Task: estimate the r2SCAN+D3(BJ) result for a neutral tantalum self-interstitial (Taᵢ) in Pt₂TaSSe₅ in P3m1 (36-atom cell).
Answer: electronic density of states near the Fermi level (within about 0.4 eV) 0.356 states/eV per atom

Task: estimate the HSE06 hybrid DFT result for a neutral oxygen self-interstitial (Oᵢ) in barium iron bismuth oxide (Ba₃FeBi₂O₉) in P-3m1 (30-atom cell).
Answer: electronic density of states near the Fermi level (within about 0.4 eV) 0.062 states/eV per atom, spin polarisation in the vicinity of the Fermi level -30.01 %, net μ_spin per cell 9.068 μ_B and maximum spin magnetic moment on a single atom 4.037 μ_B

Q: What does r2SCAN meta-GGA give for titanium palladium germanide (Ti₂Pd₉Ge) in P4/mmm?
A: The electronic density of states near the Fermi level (within about 0.4 eV) is 0.313 states/eV per atom.

Task: estimate the DFT-LDA result for InBi in Cmce.
Answer: electronic density of states near the Fermi level (within about 0.4 eV) 0.576 states/eV per atom

Task: estimate the DFT (PBEsol) result for Hg substituting for Al in Fe4CoAl2 in R-3m (1 in 8).
Answer: electronic density of states near the Fermi level (within about 0.4 eV) 0.876 states/eV per atom, spin polarisation in the vicinity of the Fermi level -3.04 %, net μ_spin per cell 33.89 μ_B and maximum spin magnetic moment on a single atom 2.302 μ_B

Q: What does DFT (PBEsol) give for Y₃ZrRh₄ intermetallic in P4/mmm?
A: The electronic density of states near the Fermi level (within about 0.4 eV) is 0.602 states/eV per atom.

Task: estimate the DFT (PBEsol) result for substitutional titanium on the hafnium site (TiHf) in hafnium aluminum phosphide (Hf₄AlP) in I422 (1 in 16).
Answer: electronic density of states near the Fermi level (within about 0.4 eV) 0.519 states/eV per atom

Task: estimate the r2SCAN meta-GGA result for a neutral Co vacancy in Cr2CoB2 in P4/mbm (40-atom cell).
Answer: electronic density of states near the Fermi level (within about 0.4 eV) 0.529 states/eV per atom, spin polarisation in the vicinity of the Fermi level 47.23 %, net μ_spin per cell 34.58 μ_B and maximum spin magnetic moment on a single atom 1.752 μ_B

Q: What does r2SCAN meta-GGA give for a neutral Sn-on-Se antisite (site 1 of 3) in Cd4SnSe5 in C2/m (30-atom cell)?
A: The electronic density of states near the Fermi level (within about 0.4 eV) is 0.161 states/eV per atom.

Task: estimate the rev-vdW-DF2 result for strontium calcium gold silicide (SrCaAuSi₃) in Fmmm.
Answer: electronic density of states near the Fermi level (within about 0.4 eV) 0.210 states/eV per atom

Task: estimate the DFT (PBEsol) result for a neutral vanadium antisite on the niobium site (site 2 of 2) in vanadium niobium oxide (VNbO₄) in Cm (36-atom cell).
Answer: electronic density of states near the Fermi level (within about 0.4 eV) 0.359 states/eV per atom, spin polarisation in the vicinity of the Fermi level 77.27 %, net μ_spin per cell 11.92 μ_B and maximum spin magnetic moment on a single atom 1.341 μ_B

Task: estimate the r2SCAN meta-GGA result for a neutral Au-on-Ti antisite in TiAu in P4/mmm (32-atom cell).
Answer: electronic density of states near the Fermi level (within about 0.4 eV) 1.131 states/eV per atom